Calculated properties

Q: What does r2SCAN+rVV10 give for Ba3As (space group R-3m)?
A: The E_form is -0.8 eV/atom.